compound; space group; case; method; remark; calculated band gap Eg [eV]; lab value
AlSb; F-43m; +1% uniaxial strain along [111]; PBE+D3; doubtful: the k-points may have missed a band edge, or a crossing of bands; 1.21; unstrained AlSb (zincblende, F-43m): band gap 1.65 eV